## RbPu2Br6 in P-31m, No. 162
r2SCAN+rVV10 results
B/G: 3.38
longitudinal sound velocity: 1.99 km/s
S-wave velocity V_S: 0.92 km/s
average speed of sound: 1.03 km/s
Debye temperature: 91 K
lower limit of lattice thermal conductivity: 0.18 W/m·K

## V8N in P42/mnm, No. 136
r²SCAN results
remark: metallic, and in good metals electrons carry most of the heat
B/G: 3.29
longitudinal sound velocity: 6.92 km/s
S-wave velocity V_S: 3.22 km/s
average speed of sound: 3.63 km/s
Debye temperature: 467 K
lower limit of lattice thermal conductivity: 1.4 W/m·K